DFT results

ferrous sulphite (R-3)
functional: r²SCAN+U
largest spin moment within a sphere: 3.48 μB

Hf2FeCu3Al2 (P3m1)
functional: r2SCAN
largest spin moment within a sphere: 1.66 μB